{"compound": "Pb5S2Se2Te", "space_group": "C2/m", "method": "r2SCAN", "volume per atom [Å3/atom]": 29.3}
{"compound": "PtPdOCl2", "space_group": "C2/c", "method": "MACE-MPA-0 (machine-learned potential)", "remark": "doubtful: it relaxed to a cell whose proportions differ from the given one's by over 8%", "volume per atom [Å3/atom]": 22.1}
{"compound": "PdNiCo3Fe5", "space_group": "Cm", "system": "uniaxial strain ε = +0.75% along [010]", "method": "PBEsol", "volume per atom [Å3/atom]": 11.5}
{"compound": "Co2FeGe4", "space_group": "C2/m", "system": "(001) plane strained biaxially by +0.8%", "method": "MACE-MPA-0 (machine-learned potential)", "volume per atom [Å3/atom]": 15.0}
{"compound": "SnPt4Zr4GeSi2", "space_group": "Pm", "system": "uniaxial strain ε = -1.2% along [001]", "method": "HSE06", "volume per atom [Å3/atom]": 19.5}
{"compound": "ThSnSe3", "space_group": "P21/m", "method": "r2SCAN", "volume per atom [Å3/atom]": 28.7}
{"compound": "AgZr3Hf3Sb2", "space_group": "P-62m", "method": "PBEsol", "volume per atom [Å3/atom]": 21.2}
{"compound": "ordered Si0.5Sn0.5", "space_group": "Cm", "system": "(001) plane strained biaxially by -1.5%", "method": "r2SCAN", "volume per atom [Å3/atom]": 28.8}